Computed values

[B2GP-PLYP-D3(BJ)//ωB97X-D3(BJ)] gas-phase DEA reaction LuF3 + e⁻ → LuF2 + F⁻ (remark: not checked against measurements): 0 K thermochemical threshold energy = 3.06 eV
[DFT-r2SCAN] InP (F-43m), ordered alloy with Ga on 1 of 4 In sites, neutral In3GaP4 cell of symmetry P-43m, in tension along [111], other stresses relaxed: deformation energy ΔE at 13.2% strain in tension = 139.7 meV atom⁻¹, deformation energy ΔE at 14.1% strain in tension = 155.3 meV atom⁻¹, deformation energy ΔE at 14.6% strain in tension = 163.2 meV atom⁻¹, deformation energy ΔE at 14.8% strain in tension = 167.0 meV atom⁻¹, deformation energy ΔE at 15% strain in tension = 170.8 meV atom⁻¹